[r2SCAN] Fr2WBr6, (111)-oriented slab, about 12 Å thick (on the ordered crystal's own axes), with I for the outermost Br: electron work function = 4.18 eV
[r2SCAN+SOC] LaPt2Ga(11-20) surface (P6_3/mmc), 10.9 Å film: electron work function = 3.69 eV
[PBEsol] CrMoCN (P3m1), (11-20) surface, 4.2 Å film: electron work function = 4.25 eV
[r2SCAN] WAg(010) surface (Cmme), 8.9 Å film: electron work function = 4.64 eV
[LDA] YNi2Al2(100) surface (I4/mmm), 6.0 Å film: electron work function = 4.03 eV
[PBEsol] Ta2NbAsP2, (010) film, about 15 Å thick ({10-10} on the underlying hexagonal axes): electron work function = 4.20 eV
[LDA] CaPdCuGa2(100) surface (I-4m2), 6.4 Å film: electron work function = 3.96 eV
[PBEsol] LaNi2SnP(100) surface (P4/nmm), 4.3 Å film: electron work function = 3.93 eV
[r2SCAN] Ni4Au2Si7(001) surface (C2/m), 14.9 Å film: electron work function = 4.92 eV
[vdW-DF-cx] Ta5S8, Nb_{Ta} (site 1 of 3) in a sheet, 1 in 10: electron work function = 5.94 eV
[HSE06] SrTl (Pm-3m), (110) surface, 11.4 Å film: electron work function = 2.94 eV
[PBEsol+SOC] MnS2, 2D form: electron work function = 5.77 eV
[HSE06] Sr2CuSi(11-20) surface (R3m), 8.3 Å film: electron work function = 2.76 eV
[PBEsol] Nb8V2Mo(001) surface (C2/m), 10.6 Å film: electron work function = 3.91 eV
[vdW-DF] MgRh2Ni(100) surface (I-4m2), 3.7 Å film: electron work function = 3.84 eV
[r2SCAN] Au2AgIn(100) surface (I-4m2), 10.2 Å film: electron work function = 4.44 eV
[r2SCAN] Au5Ag4Ge(101) surface (P4/mmm), 11.4 Å film: electron work function = 4.59 eV
[r2SCAN] YPt2Cu2(100) surface (I4/mmm), 3.7 Å film: electron work function = 4.14 eV
[LDA] α-Sr2CrO4(001) surface, 6.3 Å film: electron work function = 2.78 eV
[HSE06] Ag13In2(110) surface (P-1), 7.8 Å film: electron work function = 4.08 eV
[PBEsol] LiEuO2(100) surface (Pnma), 16.9 Å film: electron work function = 4.31 eV
[HSE03+SOC] Hf2CN(100) surface (P4/nmm), 4.8 Å film: electron work function = 3.39 eV
[SCAN+rVV10] Zr4AuGe (P4/mcc), (101) surface, 8.4 Å film: electron work function = 3.77 eV
[LDA] ZrNbO4(001) surface (C2/m), 19.2 Å film (remark: doubtful: a missing or small moment may come from starting with too little spin, or none): electron work function = 3.02 eV
[PBEsol] YbCuBi(10-10) surface (P6_3mc), 7.9 Å film: electron work function = 4.17 eV
[PBEsol] In2SeS, V_{In}[0] (next to 1 In, 2 S and 1 Se) in a sheet, 32-atom cell (remark: doubtful): electron work function = 6.02 eV
[optPBE-vdW] TaVB4(11-20) surface (P6/mmm), 9.1 Å film: electron work function = 5.12 eV
[r2SCAN+SOC] HfZr2(10-10) surface (P6/mmm), 8.6 Å film: electron work function = 3.22 eV
[SOGGA] RuCu (P-6m2), (11-20) surface, 6.5 Å film: electron work function = 4.60 eV
[rev-vdW-DF2] B2 LiTl(110) surface, 12.1 Å film: electron work function = 3.81 eV
[HSE06] Sc2Mn2Ga2C(100) surface (C2/m), 4.3 Å film: electron work function = 3.78 eV
[PBEsol] Ti4TaMn(010) surface (C2/m), 4.4 Å film: electron work function = 4.25 eV